When Co2PtNi3 (space group Amm2) is calculated with PBEsol, the theoretical band gap is 0.00 eV. When orthorhombic Nb₂Ru₅Ta(100) (space group No. 55) (slab thickness = 10.8 Å) is calculated with HISS, the theoretical band gap is 0.00 eV. We ran HSE06 on the (10-10) surface of Li3CeBi2 (space group P-3m1) (12.1 Å film) and found that its net moment is 0.17 μB per atom. When S replacing Se (S_Se) (site 1 of 3) in a sheet of Se₃TeW₂ (x_S = 5.56%) is calculated with HSE06, the height between the outermost atoms is 3.749 Å, the mean distance from the doped site to its 3 nearest neighbours is 2.384 Å and the change in area per atom is -0.356 %. We ran PBEsol on cubic In₂OTi₆(111) (space group No. 225) (slab thickness = 4.8 Å) and found that its surface energy is 2.02 J/m². When a neutral Au-on-Zn antisite (site 2 of 3) in Ni4AuZn3 (space group Pmma) (32-atom cell) is calculated with PBEsol, the density of states within about 0.4 eV of the Fermi level is 0.659 states/eV per atom. When Nb replacing Sc (Nb_Sc) in rock salt scandium monoselenide (1 out of 16) is calculated with HSE06, the density of states within about 0.4 eV of the Fermi level is 0.470 states/eV per atom. When PdNb2Te5Se (space group Cm) is calculated with rev-vdW-DF2 (remark: doubtful: it includes the strain energy of another functional's geometry), the energy of formation is -0.38 eV per atom. We ran r2SCAN-L on the neutral N vacancy (Vac_N) (5-fold site) in orthorhombic Ba₂N₃V (space group No. 63) (supercell of 36 atoms) (remark: doubtful: the moment doesn't fit the electron count, so bands are partly filled on this k-mesh) and found that its net spin moment of the cell is 0.828 μB and its largest spin moment on one atom is 0.174 μB. We ran PET-OMat-S (machine-learned potential) on In replacing Ge (In_Ge) in tetragonal dicobalt germanide (Co₂Ge) (space group No. 129) (1 out of 8) and found that its substitution energy is 1.22 eV. When rhombohedral AgF₆K(11-20) (space group No. 166) (slab thickness = 3.8 Å) is calculated with PBEsol, the surface energy is 0.07 J/m². When tetragonal AgAuZr₂ (space group No. 123) is calculated with PBEsol, the energy of formation is -0.30 eV per atom. When Co10MoWSi8 (space group I4/mmm) is calculated with PBEsol, the density of states within about 0.4 eV of the Fermi level is 0.679 states/eV per atom, the spin polarisation near the Fermi level is -3.11 %, the largest spin moment on one atom is 0.503 μB and the energy of mixing from Co5WSi4 and Co5MoSi4 in the P4/mmm structure is -0.961 meV/atom. When orthorhombic Al₂MgPt₂ (space group No. 59) is calculated with PBEsol, the density of states within about 0.4 eV of the Fermi level is 0.391 states/eV per atom. We ran r2SCAN on tetragonal AuCo₈(001) (space group No. 139) (slab thickness = 7.1 Å) and found that its work function is 4.47 eV. When monoclinic Co₅Pt₂(100) (space group No. 12) (slab thickness = 8.0 Å) is calculated with MACE-MPA-0 (machine-learned potential), the surface energy is 2.46 J/m².